DFT results

a-Al2O3 (7.2 OH/nm²), C atom (in C2H5Zn; bonded to 2 H, C and Zn) of the adsorbed product of the step O-H* + ZnEt2 → O-ZnEt* + C2H6, coverage = 0.90/nm2; HSE06 ΔSCF on r2SCAN+rVV10 geometries (remark: not checked against measurements; one small patch, and a learned potential made the glass; the surface is metastable, as it has a lower form; the product may have lower forms); C 1s chemical shift relative to C bonded to 2 H, C and Zn in gas-phase Zn(C2H5)2 -0.06 eV
α-SiO2(0001) (quartz) with 9.7 geminal Si–OH groups per nm², C atom (in C3H9Si; bonded to 3 H and Si; one of 3 alike) of the adsorbed product of the step O-H* + SiMe3(NMe2) → O-SiMe3* + HNMe2, coverage = 0.70/nm2; PBEsol ΔSCF on r2SCAN+rVV10 geometries (remark: not checked against measurements; the product may have lower forms); ΔEB(C 1s) relative to C bound to one Si and 3 H in gaseous (CH3)3SiN(CH3)2 -0.09 eV
pristine monoclinic HfO2(-111), C atom (in C11H10Co2O5; bonded to O and Co, and to Hf of the surface) of the adsorbed product of the step CCTBA → CO* + C11H10Co2O5* (CCTBA dissociates at its Co-C bond), coverage = 0.76/nm2; r2SCAN ΔSCF on r2SCAN+rVV10 geometries (remark: not checked against measurements; the product may have lower forms; less sure, as electrons probably drifted into a level that the hole pulls down); core-level C 1s binding-energy shift (relative to C bonded to O and Co in gaseous CCTBA, a mean over 6 such atoms) -0.91 eV; final-state (screening) part of the C 1s shift (relative to C bonded to O and Co in gaseous CCTBA, a mean over 6 such atoms) -1.20 eV
β-Si3N4 (0001) surface without adsorbates, C atom (bonded to 2 C and Co) of intact adsorbed dicobalt hexacarbonyl tert-butylacetylene, coverage = 0.67/nm2; PBEsol ΔSCF on r2SCAN+rVV10 geometries (remark: not checked against measurements; the surface is metastable, as it has a lower form; partly dissociated, with a bond stretched by over 18%; at best metastable, as a reacted form is lower; a bond of the surface opens); core-level C 1s binding-energy shift (relative to C bonded to 2 C and 2 Co in gaseous CCTBA) -1.92 eV